wurtzite AlN (P6_3mc, No. 186), silicon replacing aluminum paired with boron replacing aluminum, charge 0, spin 1/2, about C1 symmetry, nucleus: Al with 4 N at 1.89 to 1.92 Å, 3.11 Å from the atom with the most spin by PBEsol on HSE06 geometries (remark: the isotropic part lacks core polarization) → ²⁷Al isotropic hyperfine coupling constant 26.4 MHz, axial part b of the aluminum-27 hyperfine interaction (A∥ = A_iso + 2b) 1.47 MHz